Computed values

- ZnCd3SSe2Te (Cm, no. 8): HSE06 calculated E_gap 1.3 eV
- YScS2 (P4/mmm, no. 123): PBEsol longitudinal sound speed in the polycrystalline material 6.317 km s⁻¹, S-wave velocity of the polycrystalline material 3.440 km s⁻¹, θD^el 429.0 K
- Ca2AlSi (Amm2, no. 38), constrained to the Ca2GaSi lattice: HISS calculated E_gap 0.0 eV
- Sc3Se2S (Immm), -1% uniaxial strain along [001]: BLYP density of states within about 0.2 eV of the Fermi energy 0.561 states/eV per atom